Computed values

compound	space group	method	remark	result	experiment
monoclinic Co8AgPd	#12	MACE-MPA-0 (machine-learned potential)	-	G_VRH 72.47 GPa; polycrystalline Young's modulus (Hill) 189.7 GPa; highest zone-center phonon frequency of the computed cell 258.1 1/cm; ΔE_mix vs. Immm Co4Pd and Immm Co4Ag 4.443 meV atom⁻¹; Poisson's ratio (Hill) 0.308; longitudinal wave speed cL in a polycrystal 5.305 km s⁻¹	-
RbCsAgAu3P2	Cm	PET-OMat-S (machine-learned potential)	-	G_VRH 3.79 GPa; polycrystalline Young's modulus (Hill) 10.85 GPa; highest zone-center phonon frequency of the computed cell 421.8 1/cm; ΔE_mix vs. I-4m2 RbCsAu4P2 and I-4m2 RbCsAg4P2 -4.485 meV atom⁻¹; Poisson's ratio (Hill) 0.431; longitudinal wave speed cL in a polycrystal 2.299 km s⁻¹	-
tetragonal Pt2CoAl3	#123	PET-OMat-S (machine-learned potential)	-	G_VRH 47.35 GPa; polycrystalline Young's modulus (Hill) 130.6 GPa; elastic tensor component C11 205.5 GPa; elastic tensor component C12 160.6 GPa; elastic tensor component C13 167.3 GPa; elastic tensor component C33 217.3 GPa	-
monoclinic SrNi3ZnAl	#10	MACE-MPA-0 (machine-learned potential)	-	G_VRH 41.40 GPa; polycrystalline Young's modulus (Hill) 106.3 GPa; Poisson's ratio (Hill) 0.283; longitudinal wave speed cL in a polycrystal 4.734 km s⁻¹; transverse elastic wave velocity in the polycrystal 2.602 km s⁻¹; θD from elastic constants 341.9 K	-
rhombohedral Gd3GaO6	#146	hybrid DFT (HSE06)	-	G_VRH 58.48 GPa; polycrystalline Young's modulus (Hill) 154.7 GPa; highest zone-center phonon frequency of the computed cell 620.0 1/cm; highest spin moment of any atom 6.939 Bohr magnetons; ΔE_mix vs. R-3c Ga2O3 and R-3c Gd2O3 68.67 meV atom⁻¹; Poisson's ratio (Hill) 0.323	-
Nb10MnRe	I4/mmm	MACE-MPA-0 (machine-learned potential)	-	G_VRH 39.62 GPa; polycrystalline Young's modulus (Hill) 111.5 GPa; highest zone-center phonon frequency of the computed cell 239.3 1/cm; ΔE_mix vs. P4/mmm Nb5Mn and P4/mmm Nb5Re -2.234 meV atom⁻¹; Poisson's ratio (Hill) 0.407; longitudinal wave speed cL in a polycrystal 5.209 km s⁻¹	-
orthorhombic SrZn2O3	#71	SevenNet-0 (machine-learned potential)	-	G_VRH 47.94 GPa; polycrystalline Young's modulus (Hill) 126.3 GPa; Poisson's ratio (Hill) 0.317; longitudinal wave speed cL in a polycrystal 5.568 km s⁻¹; transverse elastic wave velocity in the polycrystal 2.880 km s⁻¹; θD from elastic constants 410.8 K	-
orthorhombic CoNiVSi3	#24	hybrid DFT (HSE06)	-	G_VRH 101.2 GPa; polycrystalline Young's modulus (Hill) 259.4 GPa; highest zone-center phonon frequency of the computed cell 435.3 1/cm; ΔE_mix vs. P-4m2 Co2VSi3 and P-4m2 Ni2VSi3 -64.07 meV atom⁻¹; Poisson's ratio (Hill) 0.282; longitudinal wave speed cL in a polycrystal 7.811 km s⁻¹	-
orthorhombic TiSiC2	#31	PET-OMAD-S (machine-learned potential)	-	G_VRH 50.68 GPa; polycrystalline Young's modulus (Hill) 138.4 GPa; Poisson's ratio (Hill) 0.365; longitudinal wave speed cL in a polycrystal 8.170 km s⁻¹; transverse elastic wave velocity in the polycrystal 3.765 km s⁻¹; θD from elastic constants 557.8 K	-
rhombohedral Hf2V3Co	#166	SevenNet-0 (machine-learned potential)	-	G_VRH 21.30 GPa; polycrystalline Young's modulus (Hill) 61.23 GPa; elastic tensor component C11 190.0 GPa; elastic tensor component C12 148.4 GPa; elastic tensor component C13 145.2 GPa; elastic tensor component C33 205.2 GPa	-
trigonal ZnCd3At8	#164	PET-MAD-S 1.6+D3(BJ) (machine-learned potential)	-	G_VRH 9.05 GPa; polycrystalline Young's modulus (Hill) 23.50 GPa; elastic tensor component C11 38.33 GPa; elastic tensor component C12 17.56 GPa; elastic tensor component C13 10.07 GPa; elastic tensor component C33 27.41 GPa	-
rhombohedral Rb2InBiI6	#146	PET-OMAD-S (machine-learned potential)	-	G_VRH 5.00 GPa; polycrystalline Young's modulus (Hill) 13.28 GPa; elastic tensor component C11 19.84 GPa; elastic tensor component C12 11.68 GPa; elastic tensor component C13 9.32 GPa; elastic tensor component C33 16.44 GPa	-
Ta2HfW5	P-4m2	SevenNet-l3i5 (machine-learned potential)	-	G_VRH 47.16 GPa; polycrystalline Young's modulus (Hill) 133.4 GPa; elastic tensor component C11 336.1 GPa; elastic tensor component C12 228.7 GPa; elastic tensor component C13 229.1 GPa; elastic tensor component C33 298.7 GPa	-
orthorhombic In2TeS	#31	PET-MAD-S 1.6 (machine-learned potential)	doubtful: it relaxed to a cell whose proportions differ from the given one's by over 8%	G_VRH 16.36 GPa; polycrystalline Young's modulus (Hill) 40.41 GPa; highest zone-center phonon frequency of the computed cell 305.5 1/cm; ΔE_mix vs. Pnnm InS and Pnnm InTe 38.74 meV atom⁻¹; Poisson's ratio (Hill) 0.235; longitudinal wave speed cL in a polycrystal 2.929 km s⁻¹	-
monoclinic Ca2ZnCdSi2	#12	PET-MAD-S 1.6 (machine-learned potential)	-	G_VRH 39.53 GPa; polycrystalline Young's modulus (Hill) 95.42 GPa; highest zone-center phonon frequency of the computed cell 315.6 1/cm; Poisson's ratio (Hill) 0.207; longitudinal wave speed cL in a polycrystal 5.254 km s⁻¹; transverse elastic wave velocity in the polycrystal 3.194 km s⁻¹	-
tetragonal IrNi4	#87	PET-OMat-S (machine-learned potential)	-	G_VRH 98.21 GPa; polycrystalline Young's modulus (Hill) 256.6 GPa; elastic tensor component C11 323.4 GPa; elastic tensor component C12 158.0 GPa; elastic tensor component C13 180.5 GPa; elastic tensor component C33 304.4 GPa	-
tetragonal GdCuMnGe2	#119	PET-OMat-S (machine-learned potential)	-	G_VRH 50.27 GPa; polycrystalline Young's modulus (Hill) 126.5 GPa; elastic tensor component C11 141.0 GPa; elastic tensor component C12 54.76 GPa; elastic tensor component C13 61.63 GPa; elastic tensor component C33 147.9 GPa	-
V3Nb3Pt2	R32	SevenNet-0 (machine-learned potential)	-	G_VRH 35.62 GPa; polycrystalline Young's modulus (Hill) 100.9 GPa; elastic tensor component C11 251.9 GPa; elastic tensor component C12 181.4 GPa; elastic tensor component C13 177.0 GPa; elastic tensor component C33 235.9 GPa	-
CsCl-type cesium bromide	-	DFT (LDA)	-	G_VRH 12.28 GPa; polycrystalline Young's modulus (Hill) 30.89 GPa; elastic tensor component C11 36.89 GPa; elastic tensor component C12 13.41 GPa; elastic tensor component C44 12.66 GPa	shear modulus = 8.9 GPa (298 K, Hill average of single-crystal elastic constants, ultrasonic), Young's modulus = 23.4 GPa (polycrystal, 220 K, Hill average computed from single-crystal elastic constants), C11 = 30.63 GPa (CsCl type, single crystal, 298 K), C12 = 8.4 GPa (CsCl structure, single crystal, 298 K, adiabatic, ultrasonic), C44 = 7.5 GPa (CsCl structure, single crystal, 298 K, adiabatic, ultrasonic)
monoclinic MgCd3S2Te2	#6	PET-OMAD-S (machine-learned potential)	-	G_VRH 14.22 GPa; polycrystalline Young's modulus (Hill) 38.72 GPa; Poisson's ratio (Hill) 0.361; longitudinal wave speed cL in a polycrystal 3.648 km s⁻¹; transverse elastic wave velocity in the polycrystal 1.700 km s⁻¹; θD from elastic constants 186.1 K	-
tetragonal ScTiPt2	#123	PET-OMat-S (machine-learned potential)	doubtful: the cell is unstable against strain in DFT	G_VRH 31.43 GPa; polycrystalline Young's modulus (Hill) 87.83 GPa; elastic tensor component C11 157.5 GPa; elastic tensor component C12 133.3 GPa; elastic tensor component C13 129.0 GPa; elastic tensor component C33 184.8 GPa	-
rhombohedral MnHfO3	#148	MACE-MPA-0 (machine-learned potential)	-	G_VRH 48.06 GPa; polycrystalline Young's modulus (Hill) 130.8 GPa; Poisson's ratio (Hill) 0.360; longitudinal wave speed cL in a polycrystal 5.489 km s⁻¹; transverse elastic wave velocity in the polycrystal 2.566 km s⁻¹; θD from elastic constants 367.6 K	-
orthorhombic Zn5S2Se2Te	#44	PET-MAD-S 1.6 (machine-learned potential)	-	G_VRH 30.48 GPa; polycrystalline Young's modulus (Hill) 78.70 GPa; Poisson's ratio (Hill) 0.291; longitudinal wave speed cL in a polycrystal 4.552 km s⁻¹; transverse elastic wave velocity in the polycrystal 2.471 km s⁻¹; θD from elastic constants 290.7 K	-
TlCu2InCl6	R-3	PET-OMat-S (machine-learned potential)	-	G_VRH 5.27 GPa; polycrystalline Young's modulus (Hill) 14.45 GPa; elastic tensor component C11 36.69 GPa; elastic tensor component C12 18.84 GPa; elastic tensor component C13 13.94 GPa; elastic tensor component C33 17.93 GPa	-